Calculated properties

Q: What does LDA give for a (112̄0)-oriented surface of trigonal AlIn₂PSb₂ (space group P3m1) (thickness t = 6.5 Å)?
A: The ionization potential (IP) is 5.1 eV.

Q: What does r²SCAN+rVV10 give for the neutral Sn vacancy (V_{Sn}) in a sheet of PtS₄Se₄Sn₂Zr (supercell of 36 atoms)?
A: The ionization potential (IP) is 6.0 eV.

Task: estimate the PBEsol+D3(BJ) result for the (10-10) surface of wurtzite GaN (space group P63mc) (5.5 Å film).
Answer: ionization potential (IP) 5.8 eV
As measured, GaN (P63mc) has an ionisation energy of 7.5 eV (p-type; sum of electron affinity and band gap).

Q: What does HSE06 give for a (112̄0)-oriented surface of rhombohedral ordered CdS₀.₆Se₀.₂Te₀.₂ (space group R3m) (thickness t = 8.5 Å)?
A: The ionization potential (IP) is 6.2 eV.

Task: estimate the vdW-DF-C09 result for a sheet of rhombohedral InSbSeTe₂ (space group R3m) (1 ML) (remark: doubtful).
Answer: ionization potential (IP) 4.8 eV

Q: What does PBE give for a (100)-oriented surface of t-zirconia (thickness t = 5.4 Å)?
A: The ionization potential (IP) is 4.7 eV.

Q: What does rev-vdW-DF2 give for a sheet of WSSe (space group C2/m) (2 layers)?
A: The ionization potential (IP) is 5.3 eV.

Task: estimate the LDA result for a (010)-oriented surface of monoclinic ordered Sn₀.₅Ge₀.₅Te (space group Cm) (thickness t = 4.3 Å).
Answer: ionization potential (IP) 4.5 eV

Task: estimate the PBEsol result for a (101̄0)-oriented surface of hexagonal-diamond germanium (13.9 Å slab, dangling bonds saturated with H).
Answer: ionization potential (IP) 4.2 eV

Task: estimate the PBE result for a (112̄0)-oriented surface of rhombohedral ordered In₀.₂Ga₀.₈As (space group R3m) (thickness t = 8.3 Å).
Answer: ionization potential (IP) 4.9 eV

Task: estimate the HSE06@PBE result for a (112̄0)-oriented surface of trigonal ordered Ga₀.₅Al₀.₅N (space group P3m1) (thickness t = 4.7 Å).
Answer: ionization potential (IP) 6.3 eV

Task: estimate the HSEsol result for the (100) surface of TiSiO4 (space group Cmmm) (12.6 Å film).
Answer: ionization potential (IP) 8.8 eV

Q: What does PBE give for a (112̄0)-oriented surface of CuPt-ordered In₀.₅Al₀.₅P (thickness t = 16.2 Å)?
A: The ionization potential (IP) is 5.4 eV.

Q: What does rev-vdW-DF2 give for a sheet of monoclinic indium monoselenide (N = 2 layers)?
A: The ionization potential (IP) is 5.6 eV.

Task: estimate the PBEsol result for a (100) film of zinc oxide (thickness ≈ 11 Å).
Answer: ionization potential (IP) 5.7 eV

Task: estimate the PBEsol result for a (001)-oriented surface of tetragonal ordered Sc₀.₅Al₀.₅N (space group I4₁/amd) (thickness t = 8.4 Å).
Answer: ionization potential (IP) 3.8 eV